DFT results

Rb₃BiF₆ (R3, #146) was studied in SCAN+rVV10, where its average volume per atom equals 21 Å^3/atom.
Within r2SCAN+SOC, Sr₂Ru₄Ge₂AsP (Amm2, #38) is found to have an average volume per atom of 19 Å^3/atom.
Ga2AlN3 (P3m1) (at 5 GPa) was studied in MS-PBEl, where its average volume per atom equals 11 Å^3/atom.
Y3Ru2Zn (P4/mmm) was studied in DFT-r2SCAN, where its average volume per atom equals 21 Å^3/atom.